Q: What does HSE give for neutral H at an interstitial site in MgO in Ibam, No. 72 (48-atom cell)?
A: The calculated max. energy gap near EF is 4.149 eV and the calculated energy gap between occupied and unoccupied states is 0.000 eV.
Experiment gives undoped MgO (magnesia, Fm-3m) a band gap of 7.8 eV.

Task: estimate the GGA-PBEsol result for a neutral O vacancy (3-fold site) in KLa2TaO6 in R3, No. 146 (30-atom cell) (remark: doubtful: the cells may differ in a second way, such as a distortion that only some of them made, so their differences needn't come from the stated change).
Answer: calculated max. energy gap near EF 2.796 eV and calculated energy gap between occupied and unoccupied states 0.264 eV

Task: estimate the HISS result for Zn5Se4Te in Cm, No. 8.
Answer: calculated max. energy gap near EF 2.334 eV and calculated energy gap between occupied and unoccupied states 2.334 eV

Q: What does HSE give for F substituting for O (site 2 of 2) in BaNi2V2O8 in R-3 (1 in 32)?
A: The calculated max. energy gap near EF is 2.557 eV, the calculated energy gap between occupied and unoccupied states is 2.557 eV, the net μ_spin per cell is 1 μB and the highest spin moment of any atom is 1.736 μB.

Task: estimate the MS1 result for In4Ga2P3As3 in P-4m2, No. 115.
Answer: calculated max. energy gap near EF 0.604 eV and calculated energy gap between occupied and unoccupied states 0.604 eV

Task: estimate the evGW0@r²SCAN result for Ga3AlP2Sb2 in Pm.
Answer: calculated max. energy gap near EF 0.577 eV and calculated energy gap between occupied and unoccupied states 0.577 eV

Q: What does HSE give for BN in F-43m?
A: The calculated max. energy gap near EF is 5.793 eV and the calculated energy gap between occupied and unoccupied states is 5.793 eV.
In experiments on it, the band gap is 6.4 eV (zincblende, 300 K, indirect).

Task: estimate the HSE06+D3(BJ) result for an I-for-S substitution (site 2 of 3) in ZrS3 in P21/m, No. 11 (1 in 24) (remark: doubtful: a missing or small moment may come from starting with too little spin, or none).
Answer: calculated max. energy gap near EF 0.347 eV, calculated energy gap between occupied and unoccupied states 0.000 eV, net μ_spin per cell 0.000 μB and highest spin moment of any atom 0.000 μB
In experiments on undoped ZrS3 (ZrSe3 type, P21/m), the optical gap is 2.08 eV (single crystal, indirect exciton gap, E perpendicular to b, optical absorption).

Q: What does HSE give for a S-for-O substitution in a sheet of GeO (1 in 16)?
A: The calculated max. energy gap near EF is 3.459 eV and the calculated energy gap between occupied and unoccupied states is 3.459 eV.

Q: What does HSE give for a neutral vanadium vacancy (site 2 of 2) in V2CrGaO6 in R3, No. 146 (40-atom cell)?
A: The calculated max. energy gap near EF is 2.188 eV, the calculated energy gap between occupied and unoccupied states is 2.188 eV, the net μ_spin per cell is 1 μB and the highest spin moment of any atom is 2.560 μB.

Q: What does HSE give for GaBAs2 in P3m1, No. 156?
A: The calculated max. energy gap near EF is 0.950 eV and the calculated energy gap between occupied and unoccupied states is 0.950 eV.

Task: estimate the HSE result for a Na-for-Ca substitution in Ca2FePbO6 in P21/c, No. 14 (1 in 8) (remark: not the ground state).
Answer: calculated max. energy gap near EF 1.358 eV, calculated energy gap between occupied and unoccupied states 1.358 eV, net μ_spin per cell 15 μB and highest spin moment of any atom 3.424 μB

Q: What does GW (G0W0 from PBEsol) give for Rb2Si2Se5 in C2/c, No. 15?
A: The calculated max. energy gap near EF is 3.834 eV and the calculated energy gap between occupied and unoccupied states is 3.834 eV.

Q: What does HSE give for Ga substituting for Al (next to 4 P) in Al4P3As in P-4m2 (1 in 16)?
A: The calculated max. energy gap near EF is 2.069 eV and the calculated energy gap between occupied and unoccupied states is 2.069 eV.

Task: estimate the HSE result for a neutral Ni vacancy (site 1 of 2) in Fr2Ni3S4 in Fmmm, No. 69 (36-atom cell).
Answer: calculated max. energy gap near EF 1.126 eV, calculated energy gap between occupied and unoccupied states 0.153 eV, net μ_spin per cell 2 μB and highest spin moment of any atom 0.231 μB

Task: estimate the evGW0@r²SCAN result for a neutral S-on-Se antisite in W2SSeTe2 in P3m1 (24-atom cell).
Answer: calculated max. energy gap near EF 0.935 eV and calculated energy gap between occupied and unoccupied states 0.935 eV

Task: estimate the HSE result for InGa2P3 in R3, No. 146.
Answer: calculated max. energy gap near EF 1.792 eV and calculated energy gap between occupied and unoccupied states 1.792 eV

Q: What does DFT-LDA give for C substituting for N (next to 1 Al and 3 Ga) in InGa3Al2N6 in P31m (1 in 18) (remark: doubtful: the moment doesn't fit the electron count, so bands are partly filled on this k-mesh)?
A: The calculated max. energy gap near EF is 1.871 eV and the calculated energy gap between occupied and unoccupied states is 0.000 eV.

Task: estimate the GGA-PBEsol result for a neutral Cs vacancy in tetragonal CsAgCl2 (32-atom cell).
Answer: calculated max. energy gap near EF 2.168 eV and calculated energy gap between occupied and unoccupied states 0.000 eV
As measured, CsAgCl2 (Cmcm) has an optical gap of 4.38 eV (powder, indirect, microcrystals grown with NaCl additive (Na/Ag = 0.5), Tauc plot).

Q: What does DFT-LDA give for Br substituting for P in chalcopyrite CdGeP2 in I-42d (1 in 16)?
A: The calculated max. energy gap near EF is 0.300 eV and the calculated energy gap between occupied and unoccupied states is 0.300 eV.
When undoped CdGeP2 (chalcopyrite, I-42d) is measured, the band gap is 1.72 eV (298 K, direct).

Q: What does HISS give for neutral interstitial Mo in MoO2Cl2 in Cc, No. 9 (30-atom cell) (remark: doubtful)?
A: The calculated max. energy gap near EF is 1.619 eV.

Task: estimate the HSE result for a Ge-for-Bi substitution in a sheet of BiSb3S3Te3 (1 in 4) (remark: doubtful: a missing or small moment may come from starting with too little spin, or none).
Answer: calculated max. energy gap near EF 0.826 eV and calculated energy gap between occupied and unoccupied states 0.000 eV

Task: estimate the r²SCAN result for Ba2AuN in R-3m, No. 166.
Answer: calculated max. energy gap near EF 0.763 eV and calculated energy gap between occupied and unoccupied states 0.763 eV

Q: What does DD-RSH-CAM give for a neutral Te vacancy (site 5 of 6) in Cd3Zn5Te8 in Pmm2, No. 25 (32-atom cell)?
A: The calculated max. energy gap near EF is 2.253 eV and the calculated energy gap between occupied and unoccupied states is 2.253 eV.

Task: estimate the GGA-PBEsol result for K2Sb2SeTe3 in P1, No. 1.
Answer: calculated max. energy gap near EF 0.840 eV and calculated energy gap between occupied and unoccupied states 0.840 eV

Task: estimate the DD-r²SCANH result for a neutral Sc-on-Mo antisite in Sc2MoO6 in P42/mnm (36-atom cell).
Answer: calculated max. energy gap near EF 1.728 eV, calculated energy gap between occupied and unoccupied states 0.442 eV, net μ_spin per cell 3 μB and highest spin moment of any atom 0.683 μB

Q: What does B3LYP give for a Na-for-Al substitution in Ca4Al6O13 in I-43m, No. 217 (1 in 12)?
A: The calculated max. energy gap near EF is 3.882 eV, the calculated energy gap between occupied and unoccupied states is 1.232 eV, the net μ_spin per cell is 2 μB and the highest spin moment of any atom is 0.405 μB.

Q: What does HSE give for a Sb-for-Ge substitution in Li2MgGeS4 in I-4, No. 82 (1 in 5)?
A: The calculated max. energy gap near EF is 1.973 eV, the calculated energy gap between occupied and unoccupied states is 1.006 eV, the net μ_spin per cell is 1 μB and the highest spin moment of any atom is 0.153 μB.

Q: What does HSE give for neutral O at an interstitial site in Tl4ZrTe4 in C2/m, No. 12 (27-atom cell)?
A: The calculated max. energy gap near EF is 1.448 eV and the calculated energy gap between occupied and unoccupied states is 1.448 eV.

Q: What does DD-RSH-CAM give for Hf2SnS4Se2 in P-3m1, No. 164?
A: The calculated max. energy gap near EF is 1.443 eV and the calculated energy gap between occupied and unoccupied states is 1.443 eV.

Q: What does HSE12 give for a neutral Zn-on-S antisite defect in Zn4SSe2Te in I-4, No. 82 (32-atom cell) (remark: doubtful: a hybrid seldom loses a moment, so this one has probably kept a false state from its start)?
A: The calculated max. energy gap near EF is 1.622 eV, the calculated energy gap between occupied and unoccupied states is 0.000 eV, the net μ_spin per cell is 0.000 μB and the highest spin moment of any atom is 0.000 μB.

Q: What does HSE give for a neutral Tl vacancy (14-fold site) in Tl3FeCl5 in Fmmm (36-atom cell) (remark: doubtful)?
A: The calculated max. energy gap near EF is 2.341 eV.